BaSb2P (space group #12), K atom occupying a Ba lattice site (KBa), substitution level 1/8 / GAM / calculated ε(lowest unoccupied) − ε(highest occupied): 0.000 eV